Calculated properties

[GGA-PBEsol] Nb2TiVO8 (niobium titanium vanadium oxide) (Cm, No. 8): shortest distance from V to its first shell of neighbours = 1.849 Å, longest distance from V to its first shell of neighbours = 2.186 Å